DFT results

When the reaction Ru(dmpd)* + H2 → RuH(dmpd)* + H* (with that H on an atom that held the fragment) on amorphous Ta2O5 with 4.7 OH per nm², carrying the product of O-H* + Ru(dmpd)2 → O-Ru(dmpd)* + Hdmpd (1.27 nm² cell) is calculated with r2SCAN+rVV10 (remark: an unconfirmed saddle; one patch of a glass that a learned potential made; the precursor's own reaction is doubtful; the slab has a lower form), the Bader net atomic charge of the reacting O at the saddle point is -1.18 e and the Bader net atomic charge of the reacting Ru at the saddle point is 0.85 e.

When the reaction O-H* + ZrCp(NMe2)3 → O-Zr(C5H5)(NMe2)2* + HNMe2 (ZrCp(NMe2)3 = (cyclopentadienyl)tris(dimethylamido)zirconium) at a full inhibitor layer of butanethiol (bound by BuSH + OH* → C4H9S* + H2O; 3.3 per nm²), less one molecule per cell, on amorphous HfO2 surface bearing 6.7 OH groups per nm² (A = 1.19 nm² per cell) is calculated with r2SCAN+rVV10 (remark: an unconfirmed saddle; one patch of a glass that a learned potential made), the Bader net atomic charge of the reacting O at the saddle point is -1.32 e, the Bader net atomic charge of the reacting H at the saddle point is 0.57 e, the Bader net atomic charge of the reacting Zr at the saddle point is 2.34 e and the Bader net atomic charge of the reacting N at the saddle point is -1.24 e.

When the reaction O-[C3H9Si]* + AlHMe2 → O-AlHMe* + [C3H9Si]Me (AlHMe2 = hydridodimethylaluminium) at a full inhibitor layer of (dimethylamino)trimethylsilane (bound by SiMe3(NMe2) + H* → SiC3H9* + C2H7N; 0.7 per nm²) on SiOCH, modeled as methylated amorphous SiO2 with 2.8 Si-CH3 and 1.4 OH per nm² (A = 1.45 nm² per cell) is calculated with r2SCAN+rVV10 (remark: one patch of a glass that a learned potential made; the slab may have a lower form), the Bader net atomic charge of the reacting O at the saddle point is -1.73 e, the Bader net atomic charge of the reacting Si at the saddle point is 2.89 e, the Bader net atomic charge of the reacting Al at the saddle point is 2.42 e and the Bader net atomic charge of the reacting C at the saddle point is -0.74 e.

We ran r2SCAN+rVV10 on the reaction O-H* + MoO2Cl2 → O-MoO2Cl* + HCl at a full inhibitor layer of pinacolborane (bound by HBpin + H* → BC6H12O2* + H2; 2.7 per nm²), less one molecule per cell, on amorphous Al2O3 surface bearing 7.2 OH groups per nm² (A = 1.11 nm² per cell) (remark: one patch of a glass that a learned potential made; the slab has a lower form) and found that its Bader net atomic charge of the reacting O at the saddle point is -1.29 e, its Bader net atomic charge of the reacting H at the saddle point is 0.50 e, its Bader net atomic charge of the reacting Mo at the saddle point is 2.57 e and its Bader net atomic charge of the reacting Cl at the saddle point is -0.57 e.

We ran r2SCAN+rVV10 on the reaction [C6H12BO2]* + Ru(tmm)(CO)3 → [C6H12BO2]Ru(tmm)(CO)2* + CO (Ru(tmm)(CO)3 = tricarbonyl(trimethylenemethane)ruthenium) at a full inhibitor layer of pinacolborane (bound by HBpin + H* → BC6H12O2* + H2; 1.7 per nm²), less one molecule per cell, on amorphous Si3N4 with 4.3 NH2 and 4.3 NH per nm² (1.16 nm² cell) (remark: one patch of a glass that a learned potential made; the slab has a lower form) and found that its Bader net atomic charge of the reacting O at the saddle point is -1.33 e, its Bader net atomic charge of the reacting Ru at the saddle point is 0.88 e and its Bader net atomic charge of the reacting C at the saddle point is 1.15 e.

When the reaction O-H* + Mo(cht)(CO)3 → O-Mo(CO)3(cht·H)* (Mo(cht)(CO)3 = tricarbonyl(cycloheptatriene)molybdenum) on amorphous WO3 with 4.1 OH per nm² (a model of tungsten's native oxide) (1.46 nm² cell) is calculated with r2SCAN+rVV10 (remark: one patch of a glass that a learned potential made), the Bader net atomic charge of the reacting O at the saddle point is -1.03 e, the Bader net atomic charge of the reacting H at the saddle point is 0.42 e, the Bader net atomic charge of the reacting Mo at the saddle point is 1.41 e and the Bader net atomic charge of the reacting C at the saddle point is -0.25 e.

We ran r2SCAN+rVV10 on the reaction Ru(tmm)(CO)3 → Ru(tmm)(CO)2* + CO (Ru(tmm)(CO)3 = tricarbonyl(trimethylenemethane)ruthenium) at a full inhibitor layer of aniline (bound by aniline + OH* → C6H6N* + H2O; 4.3 per nm²), less one molecule per cell, on amorphous InGaZnO4 surface bearing 6.9 OH groups per nm² (A = 1.16 nm² per cell) (remark: one patch of a glass that a learned potential made; the slab has a lower form) and found that its Bader net atomic charge of the reacting O at the saddle point is -1.22 e, its Bader net atomic charge of the reacting Ru at the saddle point is 0.89 e and its Bader net atomic charge of the reacting C at the saddle point is 1.11 e.

We ran r2SCAN+rVV10 on the reaction RuCpEt(CO)2 → Ru(C5H5)Et(CO)* + CO (RuCpEt(CO)2 = dicarbonyl(cyclopentadienyl)(ethyl)ruthenium) on model of the native oxide film on cobalt, wurtzite CoO(0001) with bridging OH at a surface density of 5.7 nm⁻² (A = 1.40 nm² per cell) and found that its Bader net atomic charge of the reacting O at the saddle point is -1.24 e, its Bader net atomic charge of the reacting Ru at the saddle point is 0.89 e and its Bader net atomic charge of the reacting C at the saddle point is 0.84 e.